DFT results

When NbWTi2O8 (space group Cmm2) is calculated with HSE06, the mean density of states in a window of roughly ±0.4 eV centred on E_F is 0.159 states/eV per atom.
When IrAlO4 (space group Cmmm) is calculated with r2SCAN+rVV10, the mean density of states in a window of roughly ±0.4 eV centred on E_F is 0.428 states/eV per atom.
When Ni incorporated on the Cr sublattice (next to 8 Cr) in V3Cr5 (space group Im-3m) (1 in 20) is calculated with r2SCAN, the mean density of states in a window of roughly ±0.4 eV centred on E_F is 0.777 states/eV per atom.
We ran optB88-vdW on Ca substituting for Ga in B2 CoGa (space group Pm-3m) (6.25% Ca) and found that its mean density of states in a window of roughly ±0.4 eV centred on E_F is 0.569 states/eV per atom.